Simulation summary

Crystal, Space group, System, Method, Remark, Magnetic moment [μB/atom], measured
W4CoNi, R-3m, at 6 GPa, DFT-PBEsol, -, 0.14, -
monoclinic Co2 Ir1, #15, ε_biax = -1.5% in the (001) plane, DFT-PBE, doubtful, 1.07, -
cubic Cr1 Hg6, #225, -, BLYP, -, 0.54, -
Fe4As, Pm-3m, -, DFT (LDA), -, 1.85, -
monoclinic La2 Ni1 O6 Sn1, #14, ε_biax = +0.5% in the (001) plane, DFT-r2SCAN, -, 0.20, -
tetragonal Cu3 Ni9 O16, #115, -, PBE+U, -, 0.11, -
VNbO4, Pbcn, -, SCAN, -, 0.33, -
monoclinic Nb1 S8 Sn2 V1, #10, -, DFT (LDA), -, 0.12, -
tetragonal Nb1 O6 Ru1 Sr2, #127, -, DFT-PBE, -, 0.11, -
tetragonal Co2 Ni1 Pt1, #123, constrained to the FeCo2Ni lattice, DFT-PBE, -, 1.12, -
cubic Al1 Au1 Er1, #216, -, DFT-PBE, -, 0.88, -
tetragonal Cu2 F6 Fe1, #136, -, DFT-r2SCAN, -, 0.67, -
tetragonal ordered CoSi0.5Ge0.5, #123, "ε_[110] = -1%, uniaxial", DFT-r2SCAN, -, 0.47, -
cubic Al1 Se8 V4, #216, constrained to the V4AlS8 lattice, DFT-PBEsol, -, 0.00, -
tetragonal rutile vanadium(IV) oxide, -, ferromagnetic (110) sheets with alternating magnetization, DFT-PBE, -, 0.00, -
L12 PtNi3, Pm-3m, at 6 GPa, DFT-PBE, -, 0.60, "PtNi3 (Cu3Au type, Pm-3m) at ambient pressure: saturation moment per atom = 0.415 μB (0 K, ordered state)"